Simulation summary

| Formula | Space group | Method | Energy offset between the first and second valence bands [eV] |
|---|---|---|---|
| KAl3Ge2O9 | P6_3/mmc | DFT-r2SCAN | 0.00 |
| Li4CuI5 | R3m | r2SCAN+rVV10 | 0.00 |